First-principles data

CdTi2 (space group I4/mmm) was studied in r2SCAN, where its ΔH_f equals -0.09 eV atom⁻¹.
Within r2SCAN, Gd3Ca4At17 (space group Cm) is found to have a ΔH_f of -1.42 eV atom⁻¹.
The (01-11) facet of Al2Pd2Mg (space group P-3m1) was studied in r2SCAN, where its work function Φ equals 4.02 eV.
C4N6 (space group Cmce) was studied in HSE06, where its calculated minimum vertical gap between the valence and conduction bands equals 3.00 eV.